First-principles data

| compound | system | method | remark | result |
|---|---|---|---|---|
| the reaction (CH3)3CNH2* → (CH3)3CNH* + H* on Mo(110) precovered with 2.3 acac per nm² | 1.75 nm² cell, acac: acetylacetonate | r²SCAN+rVV10//rev-vdW-DF2 | the same calculation in rev-vdW-DF2 missed its lab check on clean surfaces' barriers; the layer has a lower arrangement that the search missed; the barrier may be too high, as the path starts above the reactants' lowest state | forward activation barrier from the adsorbed reactant 1.07 eV |
| HCOOH* dissociation to HCOO* and H* on the Rh(111) surface at a Cp precoverage of 1.3 nm⁻² | supercell area of 1.57 nm² | rev-vdW-DF2 | this method missed its lab check on clean surfaces' barriers | forward activation barrier from the adsorbed reactant 0.24 eV; reverse activation barrier from the separately adsorbed products 1.04 eV |